{"formula": "InAlPAs", "sg": "Cm, No. 8", "xc": "PET-OMAD-S (machine-learned potential)", "atomic volume [Å3/atom]": 24.1}
{"formula": "ZrSeTe", "sg": "P3̄m1, No. 164", "case": "free-standing 2D crystal, 1-layer-thick film", "xc": "PBE+D2", "remark": "doubtful: it includes the strain energy of another functional's geometry", "ΔHf [eV/atom]": -0.98}
{"formula": "ordered Sc₀.₇₅Al₀.₂₅N", "sg": "P2/c, No. 13", "xc": "DFT (r2SCAN)", "ΔHf [eV/atom]": -1.94}
{"formula": "HfNbC2", "case": "(11-20) film, about 8 Å thick ({110} on the underlying cubic axes), with W for the outermost Nb", "xc": "DFT-PBEsol", "mean density of states in a window of roughly ±0.2 eV centred on EF [states/eV per atom]": 0.343}
{"formula": "HfZr₂Se₆", "case": "free-standing 2D crystal", "xc": "r²SCAN+rVV10", "conduction band minimum below the vacuum level [eV]": 5.12}
{"formula": "CuAu-ordered AlGaAs2", "sg": "P-4m2", "xc": "GW (G0W0 from PBEsol)", "calculated Eg [eV]": 1.53}
{"formula": "CdGe3S4", "sg": "R3m", "xc": "DFT-PBEsol", "atomic volume [Å3/atom]": 19.6}
{"formula": "SnSSe", "sg": "P2₁/m, No. 11", "case": "free-standing 2D crystal, 1-layer-thick film", "xc": "HSE03", "VBM depth below vacuum [eV]": 6.56}
{"formula": "ZrMoSe₄", "sg": "P6̄m2, No. 187", "case": "P replacing Se (P_Se) (next to 3 Zr), 1 out of 16", "xc": "r²SCAN+SOC", "mean density of states in a window of roughly ±0.4 eV centred on EF [states/eV per atom]": 0.185}
{"formula": "Ni₂O₃", "sg": "R3̄c, No. 167", "xc": "DFT (r2SCAN)", "remark": "doubtful: it includes the strain energy of another functional's geometry", "ΔHf [eV/atom]": -1.06, "measured": "Ni2O3 (phase not stated): formation enthalpy -489.5 kJ/mol"}
{"formula": "NbWS2Se2", "sg": "P-6m2", "case": "Sb substituting for S, 1 in 8", "xc": "PBE+D3(BJ)", "ΔE_sub [eV]": 2.38}
{"formula": "W₃S₅Se", "sg": "Cm, No. 8", "case": "free-standing 2D crystal, 2-layer-thick film", "xc": "hybrid DFT (HSE06)", "calculated lowest direct band-gap energy E_dir [eV]": 2.316}
{"formula": "K₂Au₈Sn₃Ge", "sg": "Fmm2, No. 42", "xc": "WC", "mean density of states in a window of roughly ±0.4 eV centred on EF [states/eV per atom]": 0.330}
{"formula": "Fe3Al", "sg": "Fm-3m", "case": "(110) surface, 4.1 Å film", "xc": "DFT-PBE", "mean nearest-neighbour (NN) spacing [angstrom]": 2.433, "vertical distance between the film's topmost and bottommost nuclei [angstrom]": 2.252, "shortest interatomic distance [angstrom]": 2.386}
{"formula": "CsYHgS3", "sg": "Cmcm", "xc": "DFT (r2SCAN)", "ΔHf [eV/atom]": -1.52}
{"formula": "(100)-oriented In₃P₂As surface", "sg": "I4/mmm, No. 139", "case": "3.9-Å-thick slab", "xc": "DFT (LDA)", "remark": "doubtful: it includes the strain energy of another functional's geometry", "surface energy γ [J/m2]": 0.64}